Calculated properties

Sr<sub>2</sub>Au<sub>4</sub>InGa<sub>3</sub> in P-4m2, No. 115, neutral Au-site vacancy (site 3 of 3), 30-atom cell, from the pure elements | MS1 (remark: doubtful: it includes the strain energy of another functional's geometry) | formation enthalpy: 1.7 eV
La<sub>3</sub>In<sub>4</sub>Ge in I4/mcm, No. 140, neutral In-site vacancy, 32-atom cell, from the pure elements | DFT-HSE06 (remark: doubtful: it includes the strain energy of another functional's geometry) | formation enthalpy: 1.4 eV
TiNb<sub>2</sub>Pt in P4<sub>2</sub>/mmc, No. 131, neutral Ti-site vacancy, 32-atom cell, from the pure elements | r²SCAN+SOC (remark: doubtful: it includes the strain energy of another functional's geometry) | formation enthalpy: 3.1 eV
TaW<sub>2</sub>Mo in P4mm, No. 99, neutral Ta antisite on the W site (8-fold site), 32-atom cell, from the pure elements | PET-OMAD-S (machine-learned potential) | formation enthalpy: -0.3 eV
ZrPd<sub>14</sub>Sn in P4/mmm, No. 123, neutral Pd-site vacancy (site 3 of 5), 32-atom cell, from the pure elements | DFT-r2SCAN | formation enthalpy: 1.6 eV
In2PAs in Cc, neutral As-on-P antisite (site 2 of 2), 32-atom cell, from the pure elements | DFT-r2SCAN | formation enthalpy: 0.0 eV
MgRh2Si in Cmcm, neutral Rh vacancy, 24-atom cell, from the pure elements | DFT-PBEsol | formation enthalpy: 1.9 eV
NiSO<sub>4</sub> in Cmcm, No. 63, neutral O self-interstitial, 48-atom cell, from the pure elements | DFT-PBEsol (remark: not the ground state) | formation enthalpy: 2.1 eV
SnAl<sub>2</sub>O<sub>4</sub> in Ama2, No. 40, neutral Al-site vacancy, 42-atom cell, from the pure elements | r²SCAN+rVV10 | formation enthalpy: 9.3 eV
Sr<sub>4</sub>SbTe<sub>3</sub> in Pm-3m, No. 221, neutral Te-site vacancy, 32-atom cell, from the pure elements | PET-OMAD-S (machine-learned potential) | formation enthalpy: 1.5 eV
Y<sub>10</sub>In<sub>3</sub>Te<sub>3</sub> in P-62m, No. 189, neutral Te antisite on the Y site (next to 3 In, 2 Te and 10 Y), 32-atom cell, from the pure elements | DFT (LDA) (remark: doubtful: it includes the strain energy of another functional's geometry) | formation enthalpy: 0.6 eV
FrRb<sub>2</sub>Ag<sub>3</sub>Sb<sub>2</sub> in R-3m, No. 166, neutral Ar in an interstitial position, 32-atom cell, from the pure elements | DFT-r2SCAN | formation enthalpy: 2.0 eV
La4IrPdTe2 in P2/m, neutral La vacancy (next to 1 Ir, 2 Pd and 3 Te), 32-atom cell, from the pure elements | DFT-r2SCAN | formation enthalpy: 3.3 eV
Ti<sub>2</sub>Al in I4/mmm, No. 139, neutral H in an interstitial position, 27-atom cell, Ti-rich | DFT (LDA) (remark: doubtful: it includes the strain energy of another functional's geometry) | formation enthalpy: -1.1 eV
SrRhIrGe<sub>2</sub> in I-4m2, No. 119, neutral Ge antisite on the Rh site, 25-atom cell, from the pure elements | mBEEF (remark: doubtful: it includes the strain energy of another functional's geometry) | formation enthalpy: 2.8 eV
V-phase Sc<sub>2</sub>AlSi<sub>2</sub>, neutral B in an interstitial position, 30-atom cell, from the pure elements | DFT-r2SCAN | formation enthalpy: 1.0 eV